gaseous GaHI2 (name: hydridodiiodogallium) was studied in PBE0-D3(BJ)//ωB97X-D3(BJ) (remark: not checked against measurements), where its adiabatic ionization energy equals 9.13 eV and its adiabatic electron affinity equals 1.61 eV.

Within DFT (r2SCAN), an O atom (bonded to 4 In; 3.83 Å from the defect) at an O vacancy holding two H (charge +2; as one H on metal and a hydroxyl; the missing O was bonded to 4 In; nearest metals In at 2.1 Å, In at 2.5 Å, In at 2.8 Å, In at 2.9 Å and In at 3.5 Å) in amorphous In2O3 (remark: not checked against measurements; a learned potential made the glass; without the cell's charged background, about 0.2 eV higher per unit of positive charge; with the core hole its sign may differ) is found to have an initial-state O 1s binding-energy shift (relative to its element's mean in the defect-free film) of 0.08 eV and an initial-state O 1s binding-energy shift (relative to the same atom without the defect) of 0.15 eV.

Within transition-state theory on r2SCAN+rVV10, one N2 molecule in amorphous HfO2 (at one cell's bottleneck, centred 1.59 Å from the nearest atom of the undisturbed glass, closest contact N to Hf 2.22 Å) (remark: not checked against measurements; a learned potential made the glass; bonds of the glass change; for the intact gas, which may also react with the glass; the gas only turns or shifts at the saddle; a lower path may be missing; uncertain by an order of magnitude or more; a real film may be far more permeable) is found to have a log10 of the permeability in mol/(m s Pa) (that cell's, dilute gas, 25 °C) of -96.8, a log10 of the permeability in mol/(m s Pa) (that cell's, dilute gas, 200 °C) of -67.0 and a log10 of the permeability in mol/(m s Pa) (that cell's, dilute gas, 400 °C) of -51.8.

the gas-phase reaction SeCl(NEt2) → SeCl + NEt2 was studied in ωB97M(2)//PBE0-D3(BJ) (remark: not checked against measurements), where its bond dissociation enthalpy at 298 K equals 237.5 kJ/mol.

Within LAK with a full core hole on r2SCAN geometries, an O atom (neighbours Ga at 1.82 Å (which has 4 O), Zn at 1.98 Å (5 O), In at 2.14 Å (4 O); 2.4 Å from the defect) at an O vacancy (charge 0; the missing O was bonded to 1 In and 2 Ga; nearest metals Ga at 1.6 Å, In at 1.7 Å, Ga at 2.5 Å, Zn at 3.0 Å and Ga at 3.5 Å) in low-density amorphous InGaZnO4 (5.53 g/cm³) (broadening = 1 eV, energy calibrated to expt. ZnO peak) (remark: not checked against measurements; a learned potential made the glass) is found to have a peak cross-section of the O K-edge absorption (the only peak) of 1.20 Mb.

Within DFT (r2SCAN), the Σ3 (111)[1-10] symmetric tilt grain boundary in bcc Fe (remark: r2SCAN probably overstates its magnetism; a lower structure may exist) is found to have a shortest Fe-Fe distance of 2.26 Å.

Within CCSD(T)//ωB97X-D3(BJ), gaseous TiHCl2 (name: dichlorohydridotitanium) (remark: not checked against measurements; a ground state's spin is unsure) is found to have an adiabatic ionization energy of 8.56 eV.

F on O's site in a stack of orthorhombic Hf0.5Zr0.5O2 between W(001) electrodes with 6.0 more O per nm² (2.4 Å from the electrode's outer plane at interface 1, at a site bonded to 1 W + 2 Zr, 7.5×10¹³ per cm²) was studied in hybrid DFT (HSE06) (remark: one site in one model; not checked against measurements), where its formation energy at the electrode's Fermi level (against F2 molecules and O2 molecules) equals -0.38 eV.

Within HSE06+rVV10 on r2SCAN+rVV10 geometries, single Sb atom on freestanding graphene with a divacancy reconstructed into three pentagons and three heptagons (remark: not checked against measurements; assumes that the spin changes freely) is found to have a barrier to pass through the sheet from where it lands of 6.03 eV.

Within HSE06 (partly with r2SCAN force constants) + Boltzmann transport (3- and 4-phonon and isotope scattering), beta-trisilicon tetranitride (T = 300 K, BTE-RTA) (remark: this method makes the pure crystal's conductivity far too high) is found to have a phonon frequency (below which 10% of the heat is carried) of 1.9 THz, a phonon frequency (below which 50% of the heat is carried) of 5.2 THz and a phonon frequency (below which 90% of the heat is carried) of 11 THz.

the gas-phase dissociative ionization e⁻ + CuFCl → CuCl + F⁺ + 2 e⁻ was studied in r2SCAN-D4//ωB97X-D3(BJ) (remark: not checked against measurements; an electronic state is unsure), where its thermochemical threshold energy at 0 K equals 21.33 eV.

the Σ5 (001) twist grain boundary in diamond-cubic Si was studied in DFT (PBEsol) (remark: from thin grains and few k-points, so it can be tenths of an eV off), where its highest occupied level relative to the bulk valence band maximum equals -0.20 eV and its lowest empty level relative to the bulk conduction band minimum equals 0.11 eV.

A phosphorus-on-oxygen substitution in rutile tin(IV) oxide in P42/mnm was studied in hybrid DFT (HSE06) (remark: this charge state isn't settled), where its distance from the P atom to its nearest neighbour, Sn (charge 0) equals 2.33 Å and its displacement of the P atom from the lattice site (charge 0) equals 0.41 Å.

the gas-phase reaction Hf(CH3)2Cp2 + cyclo[CH2SiH2CH2SiH2] → Hf(CH2SiH2CH2SiH2CH3)(CH3)Cp2 (second reactant: a molecular model of a carbosilane ring of two Si; surface modeled: a low-k organosilicate) was studied in transition-state theory with Eckart tunneling on r2SCAN-D4//ωB97X-D3(BJ) (remark: not checked against measurements; another of the model's groups binds in the highest saddle, which may lie too low), where its log10 of the rate constant in cm³ molecule⁻¹ s⁻¹ (100 °C, high-pressure limit) equals -39.9, its log10 of the rate constant in cm³ molecule⁻¹ s⁻¹ (200 °C, high-pressure limit) equals -35.2, its log10 of the rate constant in cm³ molecule⁻¹ s⁻¹ (300 °C, high-pressure limit) equals -32.0 and its log10 of the rate constant in cm³ molecule⁻¹ s⁻¹ (400 °C, high-pressure limit) equals -29.8.

Within DFT (r2SCAN), an In atom (bonded to 6 O; 3.96 Å from the defect) at interstitial H (charge +1; as a hydroxyl; nearest metals In at 2.6 Å, Zn at 2.6 Å, In at 2.7 Å, In at 3.1 Å and In at 3.2 Å) in amorphous indium-zinc oxide (2:1 In:Zn) (remark: not checked against measurements; a learned potential made the glass; includes a lasting rearrangement of the glass; without the cell's charged background, about 0.2 eV higher per unit of positive charge; with the core hole its sign may differ) is found to have an initial-state In 1s binding-energy shift (relative to its element's mean in the defect-free film) of 0.16 eV and an initial-state In 1s binding-energy shift (relative to the same atom without the defect) of 0.19 eV.

the MoSi2(110) surface step CH3CH2CH3(a) → CH3CHCH3(a) + H(a) (tetragonal phase, Mo/Si-terminated) was studied in harmonic transition-state theory on rev-vdW-DF2 (remark: this method missed its lab check on barriers), where its log10 of the forward rate constant in s⁻¹ (200 °C) equals 2.7, its log10 of the forward rate constant in s⁻¹ (300 °C) equals 4.3, its log10 of the forward rate constant in s⁻¹ (400 °C) equals 5.5, its log10 of the backward rate constant in s⁻¹ (300 °C, per site at unit coverages) equals 7.8 and its log10 of the reaction probability per collision from the gas (300 °C) equals -6.9.

the transition state of the gas-phase protolysis NiCp2 + HCOOH → Ni(HCOO)Cp + CpH (on the triplet surface) was studied in ωB97X-D3(BJ), where its Ni-C distance (breaking bond) equals 2.27 Å, its Ni-C Mayer bond order (breaking bond) equals 0.80, its H-O distance (breaking bond) equals 1.27 Å, its H-O Mayer bond order (breaking bond) equals 0.41, its Ni-O distance (forming bond) equals 2.01 Å and its Ni-O Mayer bond order (forming bond) equals 0.45.

Within ωB97M-V//r2SCAN+rVV10 with a CCSD(T) cluster correction, the reaction Cl* + SiHCl3 → H* + SiCl4 on Cl-terminated Si0.5Ge0.5(100)-(2×1) (one Cl per dimer atom) (1.22 nm² supercell) (remark: r2SCAN+rVV10 missed its lab check on barriers; one random arrangement of the alloy) is found to have a transition-state energy (relative to the separated reactants) of 1.68 eV.

An O atom (bonded to 4 Zn at 1.91 to 2.03 Å) in amorphous indium-zinc oxide (1:1 In:Zn) (defect-free quenched configuration #1) was studied in r2SCAN with semicore states (remark: such values missed their lab check; a learned potential made the glass), where its quadrupole coupling C_Q of ¹⁷O equals 1.15 MHz.

The (211) surface plane of NbAl3 (niobium trialuminide) in I4/mmm (outer planes as cut: Al/Al/Al/Nb at depths of 0.0/0.4/0.8/1.3 Å, axes: 3.8 × 3.8 × 8.6 Å) was studied in RPBE//rev-vdW-DF2 (remark: not checked against measurements), where its work function equals 4.1 eV.

Within DFT (LDA), wurtzite-type Ga0.75Sc0.25N with yttrium substituted on 16.7% of the cation sites (zero stress, single Ga28Sc12Y8N48 SQS, homogeneous polarization switching via the nonpolar h-BN-like phase) (remark: not checked against measurements) is found to have a switching barrier of 143.6 meV per formula unit and an energy of the reversed state relative to the start, with the dopants left in place of -3.3 meV per formula unit.

a neutral As atom interacting with a neutral Cd atom in vacuum (lowest-energy electronic solution found) was studied in scalar-relativistic r2SCAN, where its highest occupied orbital energy (0.3 Å apart) equals -4.45 eV, its highest occupied orbital energy (0.35 Å apart) equals -2.36 eV, its highest occupied orbital energy (0.4 Å apart) equals -4.31 eV, its highest occupied orbital energy (0.45 Å apart) equals -1.97 eV, its highest occupied orbital energy (0.5 Å apart) equals -2.30 eV and its highest occupied orbital energy (0.6 Å apart) equals -2.33 eV.

PtAl2 in Fm-3m (fluorite-type structure, in tension along [100], other stresses relaxed) was studied in DFT (PBEsol), where its true tensile stress (at 1% tensile strain) equals 0.92 GPa, its true tensile stress (at 2.5% tensile strain) equals 2.20 GPa, its true tensile stress (at 5% tensile strain) equals 4.22 GPa and its true tensile stress (at 7.5% tensile strain) equals 6.08 GPa.

Within scalar-relativistic MP2, a neutral Rb atom interacting with a neutral Bi atom in vacuum (head-on impact, CM-frame energies, lowest electronic state obtained) (remark: not checked against measurements; lacks spin-orbit coupling, which matters here) is found to have a distance of closest approach (at 1 eV) of 2.565 Å, a distance of closest approach (at 3 eV) of 2.290 Å, a distance of closest approach (at 10 eV) of 1.925 Å, a distance of closest approach (at 30 eV) of 1.609 Å and a distance of closest approach (at 100 eV) of 1.272 Å.

Within rev-vdW-DF2//r2SCAN+rVV10, the reaction Ru(C6H6)(chd) → Ru(C6H6)* + chd (with further changes of bonds; Ru(C6H6)(chd) = (benzene)(1,3-cyclohexadiene)ruthenium) on methylated amorphous SiO2 (a model of SiOCH), with 2.8 Si-CH3 and 1.4 OH per nm² (1.45 nm² cell) (remark: not checked against measurements; one patch of a glass that a learned potential made; other bonds change too; the slab may have a lower form) is found to have a reaction energy (from the separated reactants to the separated products) of 1.43 eV.

Within RPBE on rescaled r2SCAN geometries, a free-standing 0.78 nm thick (111) film of RuAl in Pm-3m (9 atomic layers, both faces Al-terminated, with 6.5 N atoms/nm² adsorbed in an ordered layer on the top face, 300 K, current along [1-21]) (remark: not checked against measurements) is found to have a ballistic conductance per width (Fermi level shifted by -0.2 eV) of 5.85 G₀/nm, a ballistic conductance per width (Fermi level shifted by -0.1 eV) of 5.01 G₀/nm, a ballistic conductance per width (Fermi level shifted by +0.1 eV) of 3.95 G₀/nm and a ballistic conductance per width (Fermi level shifted by +0.2 eV) of 4.26 G₀/nm.

La/N co-doped CaTiO3 perovskite (1 La replacing Ca and 1 N replacing O per 8 f.u.) (zero-stress geometry in P1, lowest-energy atomic arrangement found, axes chosen so that a_pc ≤ b_pc ≤ c_pc) was studied in DFT (PBEsol) (remark: not checked against measurements; functionals disagree on how polar it is; the cell is polar, so this may be a frozen ferroelectric's response; includes local shifts around the defects), where its ionic polarization from formal charges equals 5.8 μC/cm².

an O vacancy in amorphous In-Ga-Zn oxide (In:Ga:Zn = 4:2:3) (168-atom sample no. 3, Fermi level at the conduction band minimum, against ½O2) was studied in hybrid DFT (HSE06) (remark: a learned potential made the glass; not checked against measurements), where its formation energy at the most stable site (charge 0) equals 2.34 eV.

the aqueous-phase deprotonation [Co(NH3)3(H2O)3]³⁺ → [Co(NH3)3(OH)(H2O)2]²⁺ + H⁺ was studied in PBE0-D3(BJ)/SMD//B3LYP-D4 with 12 explicit outer waters (remark: the same calculation in ωB97M-V/SMD missed its lab check; the method's mean absolute error on like measurements is 2.2 log units; a species may have a lower form), where its pKa at 25 °C equals 2.8.

A Zn atom (bonded to 4 O; 3.43 Å from the defect) at an O vacancy holding one H (charge -1; as H on metal; the missing O was bonded to 1 In, 1 Ga and 1 Zn; nearest metals Ga at 1.8 Å, Zn at 2.0 Å, In at 2.5 Å, Zn at 3.0 Å and Zn at 3.3 Å) in amorphous In-Ga-Zn oxide (In:Ga:Zn = 2:1:2) was studied in DFT (r2SCAN) (remark: not checked against measurements; a learned potential made the glass; it may ionize in a larger cell; metals trap two of the electrons, and in HSE06 such forms are almost never as stable as charge +1; includes a lasting rearrangement of the glass; without the cell's charged background, about 0.2 eV higher per unit of positive charge; with the core hole its sign may differ), where its initial-state Zn 1s binding-energy shift (relative to its element's mean in the defect-free film) equals 0.62 eV and its initial-state Zn 1s binding-energy shift (relative to the same atom without the defect) equals 0.58 eV.

Within r2SCAN+rVV10, the reaction H2O(g) → O(surface) + H2(g) on bare TiN(100) following oxygen adsorption, 8.4 × 10¹⁴ cm⁻² O added (0.71 nm² surface cell) (remark: not checked against measurements; a rebuilt layer, which a real surface needn't reach; the slab may be too thin) is found to have a mean reaction energy (from zero up to this coverage) of -0.97 eV.

Within rev-vdW-DF2, the reaction Cu(dmap)2* → Cu(CH3N(CH3)CH2CH(CH2)O)(dmap)* + H* on Al-terminated θ-CuAl2(001) precovered with 5.5 CH3 per nm² (1.83 nm² cell, dmap: 1-dimethylamino-2-propoxide) (remark: this method missed its lab check on clean surfaces' barriers; the surface itself rearranges; the layer rearranges into a higher form than its reference, and a lower one may exist) is found to have an activation barrier from the adsorbed reactant of 1.66 eV and an energy of the transition state relative to the gas-phase reactant of -1.97 eV.